Calculated properties

Q: What does PBEsol give for ordered Hf0.25Zr0.75O2 (space group P1)?
A: The average distance from Zr to its 7 nearest neighbors is 2.152 Å.